Computed values

PW91 predicts that rock-salt PbSe(001) surface [Fm-3m] (d_slab = 9.2 Å) has an EA of 3.8 eV. In the lab, PbSe (Fm-3m) shows an electron affinity of 4.2 eV.

PW91 gives Zn2BeS2Se(11-20) surface [P3m1] (d_slab = 5.6 Å) an EA of 3.8 eV.